* clean Al(111) surface after addition of 1.2 H/nm², recoil ejection of AlH from the surface, kick along the outward normal to the group AlH as a whole, which has 9 Al-Al and 2 H-Al bonds to the surface and whose Al lies 0.86 Å below the highest atom, 0.83 nm² cell at 0 K: r2SCAN molecular dynamics (remark: not checked against measurements) outward kinetic energy of escaped aluminum (estimated, 4.734 eV recoil) 0.30 eV, outward kinetic energy of escaped aluminum (estimated, 5.262 eV recoil) 0.85 eV